According to OFR2, NbVMo2 [Fm-3m] (remark: doubtful: it includes the strain energy of another functional's geometry) has a formation energy of -0.10 eV/atom.
At the OFR2 level, Al3GaGe2O10 [Pnn2] (remark: doubtful: it includes the strain energy of another functional's geometry) shows a formation energy of -2.37 eV/atom.
At the PET-OMat-S (machine-learned potential) level, ZrTi$_6$N$_7$ [I4/mmm, tetragonal] shows a formation energy of -1.75 eV/atom.
At the PET-OMAD-S (machine-learned potential) level, Ta2WMo [P4mm] shows a formation energy of -0.09 eV/atom.
According to r2SCAN-L, NaPSe$_3$ [P$\bar{1}$, triclinic] (remark: doubtful: it includes the strain energy of another functional's geometry) has a formation energy of -0.48 eV/atom.
According to DFT-PBEsol, ZrTiPdIn [P4mm, tetragonal] has a formation energy of -0.43 eV/atom.
At the DFT-r2SCAN level, Nb$_4$Co$_3$Ir [Pm, monoclinic] shows a formation energy of -0.18 eV/atom.
At the PET-OMAD-S (machine-learned potential) level, Hf2Te3 [R-3] shows a formation energy of -0.79 eV/atom.
According to r2SCAN+SOC, ScHf$_3$Pt$_2$ [Pmc2$_1$, orthorhombic] (remark: doubtful: it includes the strain energy of another functional's geometry) has a formation energy of -0.94 eV/atom.
At the DFT-HSE06 level, Ti$_5$C$_4$O [Immm, orthorhombic] (remark: doubtful: it includes the strain energy of another functional's geometry) shows a formation energy of -1.40 eV/atom.
At the DFT-HSE06 level, Mn$_3$FeCoPd$_2$Ni [C2/m, monoclinic] (remark: doubtful: it includes the strain energy of another functional's geometry) shows a formation energy of -0.39 eV/atom.
At the DFT-PBEsol level, Y$_3$LuNi$_{16}$Cd$_4$ [P$\bar{4}$3m, cubic] shows a formation energy of -0.37 eV/atom.